Compound, Space group, Method, Calculated extension of empty surface states into the gap from the conduction band edge [eV], Calculated in-gap extent of occupied surface states above the bulk VBM [eV], Calculated combined extension of occupied and unoccupied surface states into the gap [eV]
BiBO₃, "P2₁/c, monoclinic", a search for surface states (r2SCAN), 0.00, 0.00, 0.00
Sr2SnO4, P42/ncm, a search for surface states (r2SCAN), 0.09, 0.19, 0.28